Computed values

At the ωB97M(2) with measured sublimation enthalpies level, the reaction Ru(Me-amd)2(CO)2(g) + 2 Al(CH3)3(g) → Ru(s) + 2 Al(Me-amd)(CH3)2(g) + C2H6(g) + 2 CO(g) (Me-amd: N,N'-dimethylacetamidinate) (remark: the same calculation in ωB97M-V missed its lab check) shows a ΔH_298K for the reaction of -2.25 eV.

According to ωB97M-V with measured sublimation enthalpies, the reaction Mo((CH3)3CN)2Cl2(g) + 8 O2(g) → Mo(s) + 8 CO(g) + N2(g) + 2 HCl(g) + 8 H2O(g) (remark: this method missed its lab check) has a ΔH_298K for the reaction of -27.15 eV.

According to ωB97M(2) with measured sublimation enthalpies and rev-vdW-DF2's formation energy of the solid, the deposition of TaSi2(s) from TaI5(g) and 13/12 Si3H8(g), releasing 5/4 SiI4(g) and 13/3 H2(g) (remark: the same calculation in ωB97M-V missed its lab check) has a ΔH_298K for the reaction of -2.07 eV.

At the ωB97M-V with measured sublimation enthalpies and rev-vdW-DF2's formation energy of the solid level, the reaction Mo(C6H6)2(g) + 2 SiH4(g) → MoSi2(s) + 2 C6H6(g) + 4 H2(g), per Mo(C6H6)2 consumed (remark: this method missed its lab check) shows a ΔH_298K for the reaction of -3.88 eV.

According to ωB97M(2) with measured sublimation enthalpies, the reaction Ir(C2H4)2(acac)(g) + 35/4 O2(g) → Ir(s) + 7 CO2(g) + 2 CO(g) + 4 H2(g) + 7/2 H2O(g) (acac: acetylacetonate) (remark: the same calculation in ωB97M-V missed its lab check) has a ΔH_298K for the reaction of -35.78 eV.

At the ωB97M-V with measured sublimation enthalpies level, the reaction Rh(Me-amd)(CO)2(g) + 9/4 O2(g) → Rh(s) + 2 CO2(g) + 2 HCN(g) + 2 CO(g) + 3 H2(g) + 1/2 H2O(g) (Me-amd: N,N'-dimethylacetamidinate) (remark: this method missed its lab check) shows a ΔH_298K for the reaction of -6.58 eV.